Relaxed structures from a DFT study of interstitial Na at the threading mixed (a+c) dislocation in GaN (P63mc)

They can include metastable forms and reference structures, such as a clean host or a free molecule. Learned potentials proposed many of the starting structures, and made any amorphous part.

The defect in the dipole's cell (Ga336N336Na, charge +3, net moment 2 μB), relaxed in r2SCAN:
673
Lattice="19.2073 -19.3712 2.4399 18.9034 19.3712 -3.2153 0 0 10.3674" pbc="T T T"
N 21.72 9.209 -1.767
N 16.979 11.984 -1.83
N 23.352 11.99 -1.781
N 20.19 11.978 -1.735
N 15.546 14.824 -1.698
N 18.773 14.761 -1.61
N 21.953 14.757 -1.612
Ga 28.039 7.449 -1.511
Ga 13.689 10.139 -1.524
Ga 15.302 7.282 -1.366
Ga 26.453 10.159 -1.369
N 20.656 17.535 -1.398
N 17.482 17.568 -1.382
Ga 24.912 7.422 -1.201
Ga 16.909 10.101 -1.249
Ga 23.308 10.153 -1.171
Ga 15.369 12.912 -1.249
Ga 24.95 12.911 -1.174
Ga 26.613 4.716 -1.129
Ga 18.553 7.342 -1.13
Ga 21.759 7.383 -1.08
Ga 20.128 10.123 -1.131
Ga 18.603 12.885 -1.09
Ga 21.795 12.9 -1.068
Ga 20.332 4.61 -0.912
Ga 23.503 4.647 -0.94
Ga 17.222 15.696 -0.925
Ga 20.405 15.672 -0.902
Ga 28.594 2.085 -0.784
Ga 25.447 1.915 -0.701
Ga 19.12 18.455 -0.67
Ga 35.375 0.995 -0.577
Ga 32.227 1.267 -0.553
Ga 19.134 1.824 -0.629
Ga 22.29 1.866 -0.641
Ga 30.323 -0.51 -0.486
Ga 27.341 -0.808 -0.357
N 32.563 4.771 -0.381
Ga 24.197 -0.887 -0.345
N 7.086 4.641 -0.274
Ga 12.858 0.544 -0.129
Ga 34.178 3.794 -0.101
N 10.361 4.576 -0.103
N 8.861 7.391 -0.062
Ga 9.887 0.845 0.038
Ga 3.589 0.924 0.072
Ga 6.743 0.916 0.052
N 10.515 10.193 0.094
Ga 29.47 -3.558 0.179
N 12.121 7.323 0.231
N 31.395 -4.425 0.269
Ga 16.79 -3.797 0.303
Ga 5.451 3.699 0.273
Ga 8.658 3.669 0.34
N 29.546 4.797 0.261
N 13.726 4.404 0.423
N 27.977 7.469 0.429
N 13.726 10.176 0.446
Ga 7.208 6.469 0.457
Ga 11.93 3.58 0.566
Ga 10.427 6.416 0.647
N 15.331 7.282 0.606
N 26.409 10.183 0.575
N 12.209 -4.763 0.729
Ga 31.184 4.089 0.709
N 24.891 7.415 0.744
N 16.925 10.117 0.714
N 15.387 12.954 0.711
Ga 15.395 -6.589 0.824
Ga 31.28 -6.381 0.786
N 26.591 4.687 0.813
N 18.567 7.326 0.832
N 20.123 10.129 0.824
N 23.284 10.164 0.778
N 24.905 12.946 0.774
N 10.648 -7.436 0.885
N 17.123 4.503 0.932
Ga 29.602 6.61 0.878
N 21.761 7.371 0.873
Ga 12.076 9.203 0.877
N 18.589 12.91 0.868
N 21.764 12.926 0.884
N 20.358 4.578 1.047
N 23.518 4.621 1.01
Ga 13.675 6.292 1.032
N 17.166 15.721 1.024
N 20.355 15.705 1.049
N 33.51 -1.67 1.101
Ga 28.018 9.274 1.059
Ga 13.692 12.048 1.108
N 7.56 -7.39 1.241
Ga 13.857 -4.038 1.172
N 28.65 2.008 1.167
Ga 15.282 9.169 1.209
Ga 12.28 -6.584 1.332
N 9.237 -4.667 1.276
N 16.002 1.639 1.349
N 19.159 1.78 1.329
N 22.323 1.833 1.316
N 25.487 1.876 1.257
Ga 26.498 6.534 1.311
Ga 24.882 9.246 1.344
N 19.063 18.491 1.282
Ga 33.19 -3.555 1.366
N 30.3 -0.539 1.44
N 35.377 1.021 1.377
N 32.255 1.313 1.376
Ga 28.185 3.839 1.404
Ga 16.954 6.397 1.414
Ga 18.521 9.19 1.42
Ga 16.955 11.965 1.389
Ga 15.476 14.786 1.443
Ga 10.694 -9.242 1.498
N 6.179 -4.611 1.508
Ga 23.369 6.478 1.52
Ga 21.725 9.219 1.464
Ga 20.179 11.965 1.492
Ga 23.353 11.986 1.453
N 11.203 -1.989 1.572
N 21.062 -0.964 1.646
N 24.22 -0.922 1.609
N 27.35 -0.847 1.588
Ga 15.593 3.514 1.585
Ga 20.191 6.446 1.553
Ga 18.75 14.733 1.594
Ga 21.934 14.741 1.615
N 8.07 -1.851 1.694
N 14.751 -1.376 1.697
N 17.888 -1.057 1.712
Ga 18.804 3.652 1.743
Ga 25.125 3.736 1.676
Ga 9.168 -6.509 1.785
N 4.915 -1.833 1.777
Ga 35.178 -0.854 1.817
N 12.832 0.571 1.8
Ga 21.989 3.697 1.764
N 34.144 3.859 1.83
Ga 17.46 17.533 1.831
Ga 20.631 17.513 1.826
Ga 10.837 -3.827 1.855
N 22.999 -3.709 1.916
N 26.189 -3.669 1.927
Ga 32.108 -0.596 1.941
N 19.851 -3.75 2.002
N 3.61 0.943 2.025
N 6.769 0.94 2.006
N 9.904 0.883 1.99
Ga 23.952 0.952 2.031
Ga 27.139 1.041 1.975
Ga 30.369 1.497 2.043
N 23.077 -14.725 2.131
N 24.801 -6.464 2.145
Ga 7.777 -3.709 2.145
N 29.454 -3.564 2.129
Ga 17.663 0.831 2.098
Ga 20.793 0.911 2.067
N 19.909 -14.72 2.203
N 23.262 -9.229 2.249
N 21.609 -6.49 2.17
N 16.756 -3.885 2.24
Ga 14.655 0.579 2.245
Ga 33.87 2.01 2.159
N 5.476 3.719 2.23
N 21.63 -11.982 2.269
N 24.827 -11.972 2.25
N 20.086 -9.251 2.35
N 26.479 -9.206 2.307
N 28.043 -6.421 2.282
Ga 4.655 -3.692 2.273
Ga 25.844 -1.791 2.342
Ga 29.014 -1.659 2.316
N 8.693 3.7 2.302
N 16.789 -14.657 2.397
N 18.473 -11.971 2.432
N 18.462 -6.543 2.359
Ga 19.539 -1.885 2.425
Ga 22.689 -1.84 2.36
Ga 12.875 -1.392 2.403
Ga 9.707 -1.001 2.392
N 7.231 6.484 2.416
Ga 16.387 -2.036 2.523
Ga 3.373 -0.92 2.513
Ga 6.533 -0.927 2.465
N 11.966 3.597 2.528
N 31.059 3.744 2.521
Ga 19.639 -18.443 2.559
N 16.93 -9.262 2.611
Ga 24.621 -4.59 2.63
N 10.465 6.431 2.614
Ga 21.488 -15.679 2.739
N 15.33 -11.943 2.748
N 31.332 -6.35 2.715
Ga 21.465 -4.628 2.668
Ga 27.837 -4.52 2.704
Ga 11.565 1.7 2.716
Ga 8.39 1.822 2.734
Ga 5.225 1.854 2.725
Ga 23.221 -7.377 2.826
N 15.334 -6.565 2.762
Ga 18.376 -4.69 2.843
Ga 2.065 1.851 2.755
N 29.544 6.536 2.815
N 12.111 9.202 2.85
Ga 18.352 -15.666 2.858
Ga 20.065 -12.916 2.946
Ga 23.223 -12.907 2.855
Ga 21.691 -10.155 2.932
Ga 24.865 -10.129 2.904
Ga 20.079 -7.415 2.938
Ga 26.42 -7.337 2.877
Ga 7.102 4.616 2.949
Ga 32.673 4.678 2.867
Ga 28.072 -10.121 3.033
N 13.783 -9.244 3.005
N 13.72 -3.794 2.995
N 13.734 6.299 3.01
N 27.973 9.241 2.999
Ga 18.549 -10.165 3.113
Ga 29.65 -7.299 3.145
Ga 10.36 4.536 3.108
N 13.696 12.107 3.081
Ga 16.941 -12.882 3.181
N 12.2 -11.9 3.195
Ga 16.965 -7.448 3.225
Ga 8.844 7.375 3.156
N 15.304 9.18 3.18
N 12.215 -6.527 3.273
Ga 15.319 -4.732 3.317
Ga 31.226 -4.456 3.294
N 33.099 -3.577 3.311
N 28.097 3.739 3.347
N 26.449 6.484 3.254
N 24.858 9.227 3.29
Ga 10.467 10.183 3.312
Ga 15.411 -10.148 3.442
N 10.637 -9.208 3.438
N 16.976 6.381 3.379
Ga 12.078 7.301 3.439
N 18.532 9.189 3.381
N 21.72 9.208 3.417
N 16.973 11.985 3.356
N 20.194 11.971 3.449
N 23.355 11.987 3.402
N 15.661 14.81 3.429
N 15.533 3.52 3.527
Ga 29.695 4.749 3.499
N 20.18 6.423 3.51
N 23.338 6.445 3.469
Ga 13.829 -12.803 3.591
N 25.064 3.683 3.622
Ga 13.667 10.174 3.638
N 18.838 14.743 3.556
N 21.975 14.752 3.567
Ga 13.841 -7.453 3.665
N 9.111 -6.462 3.728
N 18.76 3.621 3.701
N 21.94 3.655 3.718
Ga 13.761 4.422 3.653
Ga 28.04 7.449 3.672
N 10.747 -3.74 3.796
N 35.113 -0.834 3.766
Ga 15.295 7.292 3.813
Ga 26.454 10.159 3.814
N 20.667 17.535 3.783
N 17.499 17.576 3.8
Ga 12.265 -10.11 3.865
N 32.08 -0.601 3.882
N 27.074 0.992 3.935
Ga 16.904 10.103 3.93
Ga 15.36 12.918 3.916
Ga 12.359 -4.737 3.973
N 17.609 0.79 4.047
N 20.737 0.862 4.02
N 23.89 0.903 3.986
N 30.293 1.344 3.981
Ga 24.911 7.422 3.982
Ga 23.308 10.151 4.012
Ga 24.952 12.911 4.009
Ga 10.711 -7.422 4.129
N 7.715 -3.658 4.091
N 33.847 2.08 4.105
Ga 17.081 4.556 4.144
Ga 26.611 4.718 4.052
Ga 18.55 7.343 4.053
Ga 21.759 7.382 4.103
Ga 20.128 10.119 4.051
Ga 18.609 12.876 4.09
Ga 21.8 12.898 4.114
N 4.601 -3.651 4.222
N 14.614 0.548 4.178
Ga 23.5 4.648 4.242
N 22.628 -1.89 4.314
N 25.781 -1.84 4.297
Ga 33.465 -1.771 4.272
N 28.911 -1.726 4.262
N 12.825 -1.327 4.338
Ga 20.329 4.611 4.271
Ga 17.363 15.697 4.252
Ga 20.445 15.67 4.281
N 19.48 -1.94 4.378
N 6.477 -0.882 4.42
N 9.656 -0.949 4.353
Ga 28.588 2.088 4.392
N 19.649 -18.422 4.512
Ga 7.582 -7.39 4.482
Ga 9.26 -4.695 4.518
N 16.378 -2.117 4.472
N 3.316 -0.88 4.465
Ga 22.283 1.869 4.543
Ga 25.436 1.922 4.478
Ga 19.144 18.465 4.514
N 21.394 -4.672 4.617
N 24.545 -4.632 4.583
N 27.692 -4.599 4.645
Ga 35.353 0.977 4.584
Ga 32.208 1.248 4.587
Ga 15.982 1.719 4.571
Ga 19.129 1.826 4.554
N 21.5 -15.661 4.691
Ga 6.169 -4.627 4.744
Ga 30.287 -0.519 4.711
N 11.504 1.788 4.676
N 2.011 1.888 4.708
N 5.181 1.893 4.679
N 8.354 1.869 4.691
N 18.347 -15.644 4.806
N 23.23 -12.895 4.809
N 23.19 -7.398 4.779
N 26.407 -7.364 4.84
N 18.288 -4.748 4.786
Ga 11.153 -2.07 4.802
Ga 24.173 -0.883 4.838
Ga 27.295 -0.787 4.808
N 32.576 4.784 4.801
N 20.052 -12.905 4.894
N 21.671 -10.158 4.881
N 24.867 -10.132 4.86
N 20.025 -7.438 4.884
Ga 8.034 -1.882 4.921
Ga 14.735 -1.281 4.936
Ga 17.87 -0.992 4.934
Ga 21.029 -0.923 4.874
N 7.087 4.643 4.91
N 28.095 -10.125 4.998
Ga 4.885 -1.854 5.006
N 16.906 -12.866 5.122
N 18.508 -10.167 5.057
N 29.664 -7.324 5.113
N 30.884 -4.471 5.127
Ga 22.946 -3.679 5.147
Ga 12.856 0.544 5.055
Ga 34.176 3.785 5.078
N 10.36 4.578 5.081
N 8.865 7.4 5.124
N 16.887 -7.476 5.167
Ga 19.831 -3.712 5.236
Ga 26.081 -3.637 5.165
Ga 29.165 -3.55 5.237
Ga 9.886 0.846 5.221
Ga 6.741 0.916 5.236
Ga 18.119 -17.502 5.275
N 15.191 -4.81 5.256
Ga 3.584 0.923 5.254
N 10.527 10.222 5.286
Ga 19.962 -14.754 5.438
Ga 23.112 -14.75 5.362
N 15.35 -10.167 5.382
Ga 21.601 -6.468 5.403
Ga 24.765 -6.44 5.37
N 29.544 4.808 5.44
N 12.121 7.326 5.414
N 13.758 -12.854 5.529
Ga 21.659 -11.993 5.503
Ga 24.834 -11.981 5.477
Ga 23.263 -9.222 5.479
Ga 26.456 -9.204 5.53
Ga 27.97 -6.393 5.503
Ga 16.785 -3.797 5.487
Ga 5.451 3.7 5.457
Ga 8.657 3.67 5.524
Ga 16.864 -14.707 5.637
Ga 20.111 -9.244 5.588
N 13.76 -7.481 5.605
Ga 18.484 -6.516 5.6
N 13.723 4.405 5.604
Ga 7.21 6.474 5.641
N 27.977 7.473 5.612
N 13.738 10.158 5.614
Ga 18.525 -11.989 5.672
Ga 11.928 3.581 5.749
N 12.202 -10.14 5.804
Ga 10.427 6.419 5.831
N 15.332 7.276 5.787
N 26.409 10.184 5.758
Ga 16.979 -9.272 5.853
Ga 31.196 -6.237 5.861
N 12.209 -4.763 5.913
Ga 31.189 4.118 5.873
N 24.89 7.417 5.928
N 16.929 10.112 5.897
N 15.409 12.967 5.891
Ga 15.399 -11.977 5.99
Ga 15.394 -6.589 6.007
N 26.588 4.693 5.995
N 18.568 7.324 6.015
N 20.124 10.129 6.008
N 23.284 10.164 5.962
N 24.906 12.947 5.957
N 10.649 -7.436 6.069
N 17.123 4.501 6.114
Ga 29.602 6.618 6.06
N 21.76 7.372 6.056
Ga 12.078 9.204 6.059
N 18.599 12.914 6.05
N 21.768 12.927 6.067
Ga 13.843 -9.274 6.249
N 20.356 4.579 6.23
N 23.514 4.625 6.193
Ga 13.674 6.291 6.215
Ga 28.018 9.276 6.243
N 17.224 15.729 6.204
N 20.375 15.707 6.234
N 33.53 -1.609 6.274
N 28.657 2.022 6.348
Ga 13.752 11.982 6.286
Ga 12.273 -11.934 6.437
N 7.561 -7.391 6.424
Ga 13.856 -4.038 6.357
N 25.476 1.894 6.437
Ga 15.293 9.153 6.393
Ga 12.28 -6.585 6.516
N 9.239 -4.668 6.459
N 35.389 1.061 6.547
N 32.261 1.383 6.532
N 16.001 1.638 6.532
N 19.156 1.78 6.513
N 22.318 1.836 6.499
Ga 26.498 6.539 6.495
Ga 24.883 9.248 6.528
N 19.082 18.498 6.464
N 30.34 -0.572 6.633
Ga 28.186 3.854 6.582
Ga 16.956 6.393 6.598
Ga 18.525 9.186 6.605
Ga 21.726 9.218 6.648
Ga 16.976 11.953 6.572
Ga 23.356 11.986 6.637
Ga 10.694 -9.243 6.681
N 6.186 -4.612 6.69
Na 31.257 -2.858 6.676
Ga 20.191 6.445 6.737
Ga 23.368 6.481 6.704
Ga 20.186 11.963 6.676
Ga 15.639 14.742 6.742
Ga 33.81 -3.375 6.78
N 11.204 -1.989 6.756
N 21.054 -0.963 6.83
N 24.202 -0.914 6.792
N 27.296 -0.784 6.757
Ga 15.596 3.512 6.772
Ga 18.791 14.729 6.804
Ga 21.947 14.739 6.804
N 8.072 -1.851 6.878
N 14.749 -1.377 6.881
N 17.885 -1.057 6.895
Ga 18.804 3.651 6.927
Ga 21.987 3.699 6.948
Ga 25.12 3.746 6.86
Ga 9.169 -6.509 6.968
Ga 10.838 -3.827 7.038
N 4.921 -1.833 6.96
Ga 35.235 -0.785 6.997
N 12.831 0.571 6.984
N 34.146 3.879 7.013
Ga 17.491 17.546 7.034
Ga 20.644 17.515 7.016
N 22.975 -3.708 7.102
N 26.127 -3.659 7.123
N 29.168 -3.411 7.146
N 18.058 -17.462 7.226
N 19.841 -3.75 7.186
Ga 32.153 -0.442 7.151
N 3.613 0.945 7.208
N 6.771 0.941 7.189
N 9.904 0.883 7.174
Ga 23.948 0.958 7.214
Ga 27.126 1.081 7.162
Ga 30.396 1.626 7.25
N 23.076 -14.725 7.315
N 24.795 -6.461 7.329
Ga 7.781 -3.709 7.328
Ga 17.662 0.831 7.282
Ga 20.791 0.911 7.252
Ga 33.888 2.039 7.347
N 19.906 -14.723 7.387
N 24.829 -11.97 7.435
N 23.262 -9.23 7.433
N 21.606 -6.491 7.355
N 16.752 -3.885 7.425
Ga 14.654 0.578 7.429
N 5.478 3.722 7.414
N 21.629 -11.984 7.453
N 20.086 -9.253 7.534
N 26.483 -9.197 7.492
N 18.461 -6.543 7.543
N 28.042 -6.382 7.474
Ga 4.668 -3.692 7.456
Ga 22.681 -1.839 7.546
Ga 25.827 -1.78 7.523
Ga 28.919 -1.575 7.488
N 8.693 3.701 7.486
N 16.786 -14.662 7.579
N 18.473 -11.973 7.615
Ga 19.535 -1.885 7.609
Ga 12.875 -1.392 7.587
Ga 9.708 -1 7.576
Ga 6.537 -0.927 7.648
N 7.235 6.49 7.6
Ga 19.629 -18.447 7.738
Ga 16.385 -2.036 7.708
Ga 3.382 -0.918 7.696
N 11.966 3.597 7.711
N 31.047 3.738 7.686
N 16.931 -9.262 7.795
Ga 24.598 -4.588 7.819
N 10.467 6.432 7.797
Ga 21.486 -15.68 7.922
N 15.334 -11.939 7.932
N 15.333 -6.565 7.946
N 31.396 -6.293 7.894
Ga 21.454 -4.629 7.854
Ga 27.83 -4.472 7.91
Ga 11.565 1.7 7.9
Ga 8.391 1.823 7.918
Ga 2.072 1.856 7.939
Ga 5.228 1.856 7.909
Ga 18.347 -15.672 8.038
Ga 23.224 -12.906 8.039
Ga 23.22 -7.378 8.009
Ga 18.372 -4.691 8.028
N 29.544 6.534 7.999
N 12.123 9.197 8.032
Ga 20.065 -12.918 8.129
Ga 21.691 -10.157 8.115
Ga 24.868 -10.125 8.087
Ga 20.078 -7.417 8.121
Ga 26.425 -7.324 8.057
Ga 7.104 4.619 8.132
Ga 32.667 4.674 8.054
Ga 28.079 -10.106 8.216
N 13.784 -9.243 8.189
N 13.719 -3.794 8.18
N 13.737 6.295 8.194
N 27.973 9.241 8.183
Ga 18.549 -10.166 8.297
Ga 29.671 -7.254 8.311
Ga 10.36 4.536 8.292
Ga 8.847 7.38 8.339
N 13.748 12.045 8.255
Ga 16.941 -12.885 8.364
N 12.203 -11.897 8.378
Ga 16.964 -7.448 8.409
N 26.449 6.483 8.439
N 15.319 9.163 8.364
N 12.214 -6.527 8.456
Ga 15.317 -4.733 8.502
N 28.098 3.737 8.528
N 24.858 9.228 8.474
Ga 10.482 10.183 8.492
Ga 15.413 -10.146 8.626
N 10.637 -9.207 8.622
N 33.297 -3.523 8.57
N 16.981 6.375 8.563
Ga 12.08 7.296 8.624
N 18.536 9.188 8.565
N 15.536 3.518 8.712
Ga 29.691 4.751 8.691
N 20.183 6.422 8.694
N 23.339 6.444 8.653
Ga 13.835 -12.795 8.775
Ga 13.841 -7.453 8.848
Ga 31.795 -4.698 8.842
N 25.067 3.68 8.808
Ga 13.764 4.42 8.838
N 9.112 -6.462 8.912
N 35.161 -0.804 8.942
N 18.764 3.619 8.885
N 21.943 3.654 8.902
Ga 12.266 -10.108 9.048
N 10.747 -3.74 8.98
N 32.121 -0.573 9.063
N 27.091 0.983 9.125
Ga 12.358 -4.737 9.157
N 17.613 0.789 9.231
N 20.743 0.861 9.205
N 23.901 0.9 9.171
N 30.316 1.364 9.172
Ga 10.711 -7.421 9.313
N 7.717 -3.657 9.274
N 33.86 2.087 9.294
Ga 17.085 4.553 9.33
N 4.608 -3.65 9.406
N 14.616 0.547 9.361
N 22.648 -1.889 9.5
N 25.82 -1.838 9.483
N 28.982 -1.745 9.464
Ga 33.535 -1.67 9.539
N 12.827 -1.328 9.523
N 9.658 -0.949 9.536
N 19.489 -1.94 9.563
N 3.324 -0.878 9.649
N 6.481 -0.881 9.604
N 19.654 -18.415 9.694
Ga 7.583 -7.389 9.666
Ga 9.261 -4.695 9.703
N 16.382 -2.117 9.656
N 21.419 -4.667 9.805
N 24.612 -4.621 9.778
Ga 15.985 1.717 9.755
N 21.503 -15.657 9.875
Ga 6.173 -4.627 9.929
N 27.907 -4.545 9.894
N 11.506 1.788 9.86
N 2.017 1.891 9.891
N 5.183 1.893 9.863
N 8.355 1.868 9.874
N 18.351 -15.632 9.987
N 23.233 -12.89 9.993
N 24.876 -10.123 10.044
N 23.205 -7.39 9.963
N 26.438 -7.343 10.021
N 18.298 -4.746 9.971
Ga 11.155 -2.07 9.986
N 20.055 -12.9 10.078
N 21.676 -10.153 10.065
N 20.032 -7.434 10.068
Ga 8.037 -1.882 10.105
Ga 14.738 -1.281 10.12
Ga 17.876 -0.993 10.118
Ga 21.042 -0.925 10.058
N 18.51 -10.164 10.24
N 28.107 -10.112 10.181
Ga 4.891 -1.853 10.191
N 16.907 -12.859 10.305
N 29.724 -7.289 10.283
Ga 22.982 -3.678 10.331
Ga 26.179 -3.631 10.34
N 16.889 -7.475 10.351
N 15.195 -4.81 10.44
Ga 19.845 -3.712 10.42
Ga 18.135 -17.484 10.46
Ga 23.114 -14.747 10.545
Ga 19.966 -14.747 10.622
N 15.349 -10.167 10.567
Ga 21.61 -6.465 10.587
Ga 24.785 -6.435 10.555
N 13.752 -12.858 10.715
Ga 21.662 -11.989 10.687
Ga 24.837 -11.976 10.661
Ga 23.268 -9.217 10.663
Ga 26.466 -9.193 10.714
Ga 28.012 -6.387 10.688
Ga 16.868 -14.696 10.822
Ga 20.115 -9.241 10.771
N 13.761 -7.48 10.789
Ga 18.488 -6.516 10.784
Ga 18.527 -11.984 10.855
N 12.201 -10.14 10.988
Ga 16.98 -9.272 11.037
Ga 15.396 -11.978 11.175
Ga 13.842 -9.273 11.433
Ga 12.271 -11.933 11.623
N 18.071 -17.452 12.411
